Simulation summary

The band of the O-H stretch of weakly hydrogen-bonded OH bonded to Si (one mode per cell) at the reacting site after the step O-Mo(NMe2)3* → O-MoH(NMe2)2* + MeN=CH2 (earlier: Mo(NMe2)4 binds at O-H and loses NMe2 as HNMe2) on α-cristobalite SiO2(101) slab bearing 4.9 single silanols (≡Si-OH) per square nanometer of surface (1.6 nm² cell) was studied in r2SCAN+rVV10 (remark: such values missed their lab check in r2SCAN+rVV10; the product may have lower forms; rough for a hydrogen-bonded group), where its anharmonic wavenumber (Morse estimate) equals 2988 cm-1.
Within r2SCAN+rVV10, the band of the O-H stretch of weakly hydrogen-bonded OH bonded to Ti (2 modes per cell) on hydroxylated anatase TiO2(001), with 4.7 terminal OH per nm² (1.3 nm² cell) (remark: such values missed their lab check in r2SCAN+rVV10; the real surface's full reconstruction is left out; rough for a hydrogen-bonded group) is found to have an anharmonic wavenumber (Morse estimate) of 3375 cm-1.
Within r2SCAN+rVV10, the band of the N-H stretch of weakly hydrogen-bonded NH2 bonded to Si (one mode per cell) at the reacting site after the step N-H* + HfI4 → N-HfI3* + HI on β-Si3N4(0001) covered with NH2 (6.0 nm⁻²) and NH (6.0 nm⁻²) (1.5 nm² cell) (remark: such values missed their lab check in r2SCAN+rVV10; the product may have lower forms; rough for a hydrogen-bonded group) is found to have an anharmonic wavenumber (Morse estimate) of 3260 cm-1.